Computed values

Task: estimate the r2SCAN+rVV10 result for the reaction N-H* + MoCl5 → N-MoCl4* + HCl at a full inhibitor layer of butylamine (bound by BuNH2 → C4H11N*; 1.7 per nm²), less one molecule per cell, on amorphous Si3N4 film surface with NH2 and NH site densities of 4.3 and 4.3 nm⁻², respectively (1.16 nm² cell) (remark: an unconfirmed saddle; one patch of a glass that a learned potential made; the slab has a lower form).
Answer: reacting Mo–N bond distance at the saddle point 2.10 Å, shorter forming-or-breaking N-H distance at the TS 1.32 Å, longer active N-H distance in the transition state 1.33 Å, reacting Mo–Cl bond distance at the saddle point 2.36 Å and reacting H–Cl bond distance at the saddle point 2.70 Å

Task: estimate the r2SCAN+rVV10 result for the reaction Mo(NtBu)2(NMe2)2 → Mo(NtBu)2(NMe2)* + NMe2* (Mo(NtBu)2(NMe2)2 = bis(tert-butylimido)bis(dimethylamido)molybdenum) at a full inhibitor layer of (dimethylamino)trimethylsilane (bound by SiMe3(NMe2) → SiC5H14N* + ½ H2; 2.0 per nm²), less one molecule per cell, on W (110), bare (1.48 nm² cell) (remark: an unconfirmed saddle; the inhibitors move aside, over an unknown barrier).
Answer: reacting Mo–N bond distance at the saddle point 2.83 Å, reacting Mo–W bond distance at the saddle point 2.88 Å and reacting N–W bond distance at the saddle point 2.10 Å